Computed values

Crystal  Space group  Method  V/N [Å³/atom]
PbHg2SeTe2  #139  DFT-r2SCAN  28.8